{"formula": "reaction Co(Me-amd)2* → Co(CH3NC(CH2)NCH3)(Me-amd)* + H* on Si-terminated CoSi2(111) precovered with 2.7 N(CH3)2 per nm²", "case": "1.49 nm² cell, Me-amd: N,N'-dimethylacetamidinate", "xc": "r2SCAN+rVV10//rev-vdW-DF2", "remark": "the same calculation in rev-vdW-DF2 missed its lab check on clean surfaces' barriers; may be bound too weakly, as this method favours another spin", "energy of the transition state relative to the gas-phase reactant [eV]": -2.43, "energy of the transition state less that on the clean surface, both relative to the gas [eV]": 1.22}
{"formula": "wurtzite CdSe (P63mc) with Al on 2.78% of the Cd sites (4.9×10²⁰ cm⁻³)", "case": "periodic array of neutral dopants, at the undoped r2SCAN+rVV10 lattice, no spin-orbit coupling", "xc": "LAK on r2SCAN geometries", "remark": "the same calculation in HSE06 missed its lab check", "rise of the absorption edge (undoped host with as many electrons in rigid bands) [eV]": 1.159, "optical effective mass (undoped host with as many electrons in rigid bands) [m_e]": 0.337, "unscreened plasma energy (undoped host with as many electrons in rigid bands) [eV]": 1.41}
{"formula": "InAlP2:C (P-4m2, 12.5% of In sites, [C] = 1.4×10²¹ cm⁻³)", "case": "ordered alloy, periodic array of neutral dopants, at the undoped r2SCAN lattice, site symmetry m, no spin-orbit coupling", "xc": "HSE06 on r2SCAN geometries", "remark": "not checked against measurements; another form is close in energy, and other methods may prefer it", "calculated mean energy of the second-lowest majority-spin impurity band in the gap (above the valence band edge) [eV]": 2.11, "calculated bottom of the second-lowest majority-spin impurity band in the gap (above the valence band edge) [eV]": 1.63, "calculated top of the second-lowest majority-spin impurity band in the gap (above the valence band edge) [eV]": 2.26, "filling of the second-lowest majority-spin impurity band in the gap [%]": 0.0, "share on C of the second-lowest majority-spin impurity band in the gap [%]": 11, "share on C's neighbors of the second-lowest majority-spin impurity band in the gap [%]": 25}
{"formula": "amorphous In-Ga oxide (In:Ga = 1:2)", "case": "O atom (bonded to 2 In and 1 Ga; 3.87 Å from the defect) at interstitial H (charge +1; as a hydroxyl; nearest metals Ga at 2.2 Å, Ga at 2.4 Å, Ga at 2.7 Å, Ga at 2.7 Å and Ga at 2.8 Å)", "xc": "HSE06 on r2SCAN geometries", "remark": "such values missed their lab check; a learned potential made the glass; includes a lasting rearrangement of the glass", "quadrupole coupling C_Q of ¹⁷O [MHz]": 3.83}
{"formula": "polar o-Hf0.25Zr0.75O2 with 3.12% of the cations replaced by Mg and 1.56% of the O sites left vacant as compensation", "case": "stress-free, one quasi-random Zr24Hf7MgO63 cell", "xc": "hybrid DFT (HSE06)", "remark": "not checked against measurements", "mean optical permittivity": 4.55}
{"formula": "TaN", "sg": "No. 189", "case": "ε-phase structure, in shear on (01-10) along [2-1-10], other stresses relaxed", "xc": "DFT (r2SCAN)", "strain energy (at 1.4% shear strain) [meV/atom]": 1.2, "strain energy (at 3.5% shear strain) [meV/atom]": 7.5, "strain energy (at 7% shear strain) [meV/atom]": 29.7, "strain energy (at 10.5% shear strain) [meV/atom]": 66.4, "strain energy (at 14% shear strain) [meV/atom]": 116.5, "strain energy (at 17.5% shear strain) [meV/atom]": 179.1}
{"formula": "CoAl(110)/FE-ZrO2(001) (Pca2_1)/CoAl(110) junction at zero bias (short circuit)", "case": "8 cation planes thick, CsCl-type CoAl strained to fit the film, abrupt single-domain model, polarization counted from cubic fluorite, polarized from bottom to top, with one O moved from the film's outermost layer into the electrode at the top interface, one per 80 Å², neutral cell, planes counted from the interface that the polarization points away from", "xc": "r2SCAN+rVV10", "remark": "not checked against measurements; the electrode is strained by up to 6.5%", "density of states at the Fermi level in cation plane 7 [per eV per cation]": 0.0050, "density of states at the Fermi level in cation plane 8 [per eV per cation]": 0.070}
{"formula": "monocation [Au(C2H4NO2)(OH)(H2O)]⁺ in water solution", "case": "square planar, singlet, ligand bound by 1 amine N and 1 carboxyl O; ligand, in any protonation state: glycinate", "xc": "B3LYP-D4/C-PCM with no outer waters", "highest harmonic wavenumber [cm-1]": 3748}
{"formula": "α-cristobalite SiO2(101) with OSiMe3 and OH coverages of 2.4 and 2.4 nm⁻²", "case": "F atom (bonded to C of the surface) of reacted ClF3 (split into CH3Cl (with CH3 from the slab, with no bond to the surface), CH3F (with CH3 from the slab, with no bond to the surface) and 2 × F (on Si)), coverage 0.61 per nm²", "xc": "PBEsol ΔSCF on r2SCAN+rVV10 geometries", "remark": "not checked against measurements; one of several forms of this termination; other products may be lower", "core-level F 1s binding-energy shift (relative to F bonded to Cl in gaseous ClF3, a mean over 3 such atoms) [eV]": -1.53}
{"formula": "aminated m-HfO2(001) carrying 3.8 μ2-NH2 and 3.8 μ2-OH per nm²", "case": "band of the O-H stretch of hydrogen-bonded OH bonded to two Hf (the higher in wavenumber of 2 such; one mode per cell) at the reacting site after the step N-H* + MoO2Cl2 → N-MoO2Cl* + HCl, 1.1 nm² cell", "xc": "r2SCAN+rVV10", "remark": "the product may have lower forms", "mean length of the stretching bonds [Å]": 1.003, "Cartesian force constant between the bond's two atoms (along the bond) [eV/Å²]": 31.2, "hydrogen-bond length from H to O [Å]": 1.66}
{"formula": "amorphous oxide of In and Ga in the atomic ratio 1:5", "case": "O atom (bonded to 3 Ga; 2.57 Å from the defect) at an O vacancy holding two H (charge 0; as two H on metals; the missing O was bonded to 3 Ga; nearest metals Ga at 2.0 Å, Ga at 2.1 Å, Ga at 2.5 Å, Ga at 3.4 Å and In at 3.5 Å)", "xc": "LAK on r2SCAN geometries", "remark": "such values missed their lab check; a learned potential made the glass", "quadrupole coupling C_Q of ¹⁷O [MHz]": 5.29}
{"formula": "diffusion of the pair of substitutional Al and a vacancy on Ni sites in bulk MnP-type NiSi", "xc": "DFT (r2SCAN)", "remark": "not checked against measurements; a path might leave an antisite behind", "migration barrier [eV]": 2.23}
{"formula": "α-Al2O3", "sg": "No. 167", "case": "Na incorporated on the Al sublattice (Na_Al), net spin 3 μB at charge +1 and 2 μB at charge 0", "xc": "DFT (r2SCAN)", "remark": "the spin is unsure; from an extrapolated curve; such barriers missed their lab check, and real ones can be far lower", "Marcus capture barrier (hole capture at charge 0) [eV]": 0.06}
{"formula": "the aqueous cleavage of the Si-O bond of Si(OH)3-OCH3 (a cluster model of deposited SiO2) by H3PO4", "case": "3 further explicit waters, etchant at 1 mol/L, associative path", "xc": "PBE0-D3(BJ)/SMD//B3LYP-D4", "remark": "this method missed its lab check", "Gibbs energy barrier at 25 °C (largest rise from the reactants or any minimum reached first) [kJ/mol]": 62.5, "log10 of the Eyring rate per bond in s⁻¹ (25 °C, 1 mol/L of etchant)": 1.8}
{"formula": "reaction CH3OH* → CH3* + OH* on Ir(211) precovered with 1.6 (Cp) per nm²", "case": "1.82 nm² cell", "xc": "harmonic transition-state theory on rev-vdW-DF2", "remark": "this method missed its lab check on clean surfaces' barriers", "log10 of the forward rate constant in s⁻¹ (200 °C)": -2.0, "log10 of the forward rate constant in s⁻¹ (300 °C)": 0.6, "log10 of the forward rate constant in s⁻¹ (400 °C)": 2.4, "log10 of the backward rate constant in s⁻¹ (300 °C, per site at unit coverages)": -9.7, "log10 of the reaction probability per collision from the gas (300 °C, if the layer doesn't block it)": -9.4}
{"formula": "hexagonal GeO2", "case": "interstitial H atom neighboring an O vacancy (H_i–V_O), charge +1, C1 symmetry, atom: the defect's H, with 1 O as neighbours", "xc": "DFT (r2SCAN)", "on-site force constant (stiffest axis, with all other atoms held) [eV/Å²]": 35.8, "on-site force constant (middle axis, with all other atoms held) [eV/Å²]": 5.52, "on-site force constant (softest axis, with all other atoms held) [eV/Å²]": 1.83, "harmonic zero-point energy with H less that with D [meV]": 89}
{"formula": "initially clean (100) surface of NbN after 5.2 N per nm² have each been replaced by 3 F", "case": "reaction N(surface) + 3/2 F2(g) → 3 F(surface) + 1/2 N2(g), 0.78 nm² cell", "xc": "r2SCAN+rVV10", "remark": "not checked against measurements; a rebuilt layer, which a real surface needn't reach; the slab may be too thin", "mean reaction energy (from zero up to this coverage) [eV]": -10.67}
{"formula": "exchange reaction TiH2F2(g) + AlH3(g) → TiH3F(g) + AlH2F(g)", "xc": "ωB97X-D3(BJ)", "Ti-H distance (new bond in the first product) [Å]": 1.69, "Ti-H Mayer bond order (new bond in the first product)": 0.97, "Hirshfeld charge on the Ti in the first product [e]": 0.62, "Al-F distance (new bond in the second product) [Å]": 1.66, "Al-F Mayer bond order (new bond in the second product)": 1.08, "Hirshfeld charge on the Al in the second product [e]": 0.61}
{"formula": "adsorbate-free W(110)", "case": "reaction Cl* + SiH3* → SiH3Cl (ligand's removal by a reducing agent's fragment; following SiH3Cl → SiH3* + Cl*; the grafted Si is bonded to three W of the surface), 1.13 nm² cell", "xc": "RPBE//r2SCAN+rVV10", "remark": "not checked against measurements", "reaction energy (to the separated products) [eV]": 2.58}
{"formula": "the gas-phase ligand exchange ZrH3Cl + AlH3 → ZrH4 + AlH2Cl", "xc": "collision-limit rate theory on CCSD(T)//ωB97X-D3(BJ)", "remark": "not checked against measurements; no saddle was found, and the real rate may be far lower; the pair may be trapped as a complex", "log10 of an upper bound on the rate constant in cm³ molecule⁻¹ s⁻¹ (100 °C, high-pressure limit)": -18.7, "log10 of an upper bound on the rate constant in cm³ molecule⁻¹ s⁻¹ (200 °C, high-pressure limit)": -16.7, "log10 of an upper bound on the rate constant in cm³ molecule⁻¹ s⁻¹ (300 °C, high-pressure limit)": -15.4, "log10 of an upper bound on the rate constant in cm³ molecule⁻¹ s⁻¹ (400 °C, high-pressure limit)": -14.5}
{"formula": "interstitial O near the interface of SiO2 on Si(111)", "case": "0.7 Å into the Si from interface 1, bonded to 2 Si at charge 0, bonded to 2 Si at charge -2, Fermi level at the VBM of Si, against O2 molecules", "xc": "HISS", "remark": "one site in one model; its rebonding leaves an atom further out short of a bond; not checked against measurements", "formation energy (charge -1) [eV]": 0.26, "formation energy (charge -2) [eV]": 1.95}
{"formula": "a-InGaZnO (In:Ga:Zn = 1:2:1)", "case": "O atom (bonded to 1 In and 2 Ga; 3.32 Å from the defect) at an O vacancy (charge +2; the missing O was bonded to 1 In, 2 Ga and 1 Zn; nearest metals In at 2.2 Å, Ga at 2.3 Å, Ga at 2.3 Å, Zn at 2.4 Å and Ga at 3.2 Å)", "xc": "DFT (r2SCAN)", "remark": "not checked against measurements; a learned potential made the glass; includes a lasting rearrangement of the glass; without the cell's charged background, about 0.2 eV higher per unit of positive charge; with the core hole its sign may differ", "initial-state O 1s binding-energy shift (relative to its element's mean in the defect-free film) [eV]": 0.12, "initial-state O 1s binding-energy shift (relative to the same atom without the defect) [eV]": -0.33}
{"formula": "zinc-blende GaAs", "sg": "No. 216", "case": "interstitial Pt atom (Pt_i), charge +1, spin 1/2, about C1 symmetry, nucleus: As with 4 Ga at 2.45 to 2.46 Å, 3.77 Å from the atom with the most spin", "xc": "r2SCAN on HSE06 geometries", "remark": "rough, as it's sensitive to the k-mesh", "quadrupole coupling eQVzz/h of ⁷⁵As [MHz]": 8.42}
{"formula": "Ti24W36N40 in amorphous form", "case": "melt-quenched, atoms at rest", "xc": "LDA + Kubo-Greenwood on PBEsol geometries", "remark": "the same calculation in r2SCAN missed its lab check on glasses; its elements have begun to separate, so it may depend on the cell's size; a learned potential made the glass", "residual resistivity [μΩ cm]": 222}